Within r2SCAN, Sc2CdN (space group Pmmn) is found to have a degree of cancellation of the positive thermal expansivity contribution by negative-γ phonon modes at room temperature (r2SCAN meta-GGA) of 0.00 % and a direction-averaged CLTE at room temperature (full QHA with r2SCAN) of 11.8 ppm/°C.